[PBEsol] Hf1 Pd4 Sn3 (R-3m): lowest optical phonon at the zone centre (negative if imaginary) = 36.58 cm⁻¹, reflectance at 589 nm = 55.48 %, refractive index at 589 nm = 3.588, extinction coefficient at 589 nm = 3.345, extinction coefficient at 193 nm = 2.331
[PET-OMat-S (machine-learned potential)] Co1 Gd1 Ge3 (Cmmm): lowest optical phonon at the zone centre (negative if imaginary) = 27.79 cm⁻¹
[SevenNet-l3i5 (machine-learned potential)] CsAcTe2 (P63/mmc): lowest optical phonon at the zone centre (negative if imaginary) = 17.41 cm⁻¹
[PBEsol] Al2SbAs (R-3m): lowest optical phonon at the zone centre (negative if imaginary) = 33.13 cm⁻¹
[PBEsol] Ta3VC2P2 (P-3m1): lowest optical phonon at the zone centre (negative if imaginary) = 57.90 cm⁻¹
[PBEsol] Ag3 Pt1 (Pm-3m): lowest optical phonon at the zone centre (negative if imaginary) = 117.8 cm⁻¹
[PBEsol] Li1 Te2 V1 (P63/mmc): lowest optical phonon at the zone centre (negative if imaginary) = 36.82 cm⁻¹
[r2SCAN] ordered In0.5Al0.5As (P3m1), under biaxial strain of -1% in the (11-20) plane: lowest optical phonon at the zone centre (negative if imaginary) = 55.66 cm⁻¹
[r2SCAN] Ga2 N1 Sb1 (P3m1), pressurized to 15 GPa: lowest optical phonon at the zone centre (negative if imaginary) = 39.88 cm⁻¹
[PET-MAD-S 1.6 (machine-learned potential)] In1 Y1 Zn1 (P63/mmc): lowest optical phonon at the zone centre (negative if imaginary) = -84.03 cm⁻¹
[PBEsol] Ta5Pd2 (I4/mmm): lowest optical phonon at the zone centre (negative if imaginary) = 68.27 cm⁻¹
[MACE-MPA-0 (machine-learned potential)] Al3 Co4 Cr1 (P4/mmm): lowest optical phonon at the zone centre (negative if imaginary) = 116.2 cm⁻¹
[MACE-MPA-0 (machine-learned potential)] La2AlLuO6 (Pm): lowest optical phonon at the zone centre (negative if imaginary) = 59.41 cm⁻¹
[MACE-MPA-0 (machine-learned potential)] lithium barium orthosilicate (Li2BaSiO4) (I-42m): lowest optical phonon at the zone centre (negative if imaginary) = 138.9 cm⁻¹
[MACE-MPA-0 (machine-learned potential)] O1 Sc3 Tl1 (Pm-3m): lowest optical phonon at the zone centre (negative if imaginary) = 105.9 cm⁻¹
[HSE06] Cu1 In2 Ni2 Sn1 (P-6m2): lowest optical phonon at the zone centre (negative if imaginary) = -92.97 cm⁻¹